Sn2HfTiO6 (Amm2) (-1.2% uniaxial strain parallel to [001]) was studied in PET-MAD-S 1.6 (machine-learned potential), where its energy relative to the unstrained cell equals 0.674 meV/atom and its uniaxial stress, positive in tension equals -1.318 GPa. BaBiO2Br (I4mm) (+2% uniaxial strain along [110]) was studied in GGA-PBEsol, where its energy relative to the unstrained cell equals 2.638 meV/atom and its uniaxial stress, positive in tension equals 2.000 GPa. Within GGA-PBEsol, Li5AgCl6 (P-3m1) (-3% uniaxial strain parallel to [1-100]) is found to have an energy relative to the unstrained cell of 2.454 meV/atom and a uniaxial stress, positive in tension of -1.540 GPa. CoPtNi2Si4 (Pm) (+2% equibiaxial strain in (001), other strain components zero) was studied in SevenNet-l3i5 (machine-learned potential), where its energy relative to the unstrained cell equals 11.22 meV/atom and its mean in-plane stress, positive in tension equals 6.690 GPa. SiTi (Fm-3m) (-1.5% biaxial strain in the (001) plane, other dimensions held) was studied in GGA-PBEsol (remark: doubtful: it includes the strain energy of another functional's geometry), where its energy relative to the unstrained cell equals -5.204 meV/atom. wolframite-type ScTaO4 ((100)-plane biaxial strain: +1.6%) was studied in PET-OMat-S (machine-learned potential), where its energy relative to the unstrained cell equals 4.368 meV/atom and its mean in-plane stress, positive in tension equals 3.603 GPa. Within rigid-ion Morse (force field), BaCaTi2O6 (Fm-3m) ((111)-plane biaxial strain: +1.5%) is found to have an energy relative to the unstrained cell of 6.242 meV/atom and a mean in-plane stress, positive in tension of 5.343 GPa. Within PET-OMAD-S (machine-learned potential), alpha-Si3N4 (P31c) (+1.5% equibiaxial strain in (0001), other strain components zero) is found to have an energy relative to the unstrained cell of 7.690 meV/atom and a mean in-plane stress, positive in tension of 7.616 GPa. trigonal Te (P3_121) (shear strain of +0.75% between the [1-100] and [11-20] directions) was studied in r2SCAN+D4, where its energy relative to the unstrained cell equals 0.065 meV/atom and its shear stress equals 0.082 GPa. La2O2Se (P-3m1) (-2% uniaxial strain parallel to [0001]) was studied in PET-OMat-S (machine-learned potential), where its energy relative to the unstrained cell equals 2.879 meV/atom and its uniaxial stress, positive in tension equals -2.233 GPa. Within MACE-MPA-0 (machine-learned potential), TaNbO5 (Pm) ((001)-plane biaxial strain: +1.5%) (remark: doubtful) is found to have an energy relative to the unstrained cell of 8.245 meV/atom and a mean in-plane stress, positive in tension of 5.987 GPa. In2GaAs3 (I-4m2) ((001)-plane biaxial strain: +1.5%) was studied in GGA-PBEsol, where its energy relative to the unstrained cell equals 2.831 meV/atom and its mean in-plane stress, positive in tension equals 1.145 GPa. Ag3Cu3Sn2 (Pm) ((001)-plane biaxial strain: +1.5%) was studied in MACE-MPA-0 (machine-learned potential), where its energy relative to the unstrained cell equals 2.517 meV/atom and its mean in-plane stress, positive in tension equals 1.561 GPa. 3R-GaSe ((0001)-plane biaxial strain: +1.5%) was studied in rVV10, where its energy relative to the unstrained cell equals 3.452 meV/atom and its mean in-plane stress, positive in tension equals 1.398 GPa. Within SevenNet-l3i5 (machine-learned potential), Ca2SnPBr3 (P4/mmm) (under uniaxial strain of +1.5% in the [100] direction, other dimensions fixed) is found to have an energy relative to the unstrained cell of 1.384 meV/atom and a uniaxial stress, positive in tension of 0.969 GPa. 2H-GaSb ((0001)-plane biaxial strain: +1.2%) was studied in PET-MAD-S 1.6+D3(BJ) (machine-learned potential), where its energy relative to the unstrained cell equals 3.095 meV/atom and its mean in-plane stress, positive in tension equals 1.424 GPa.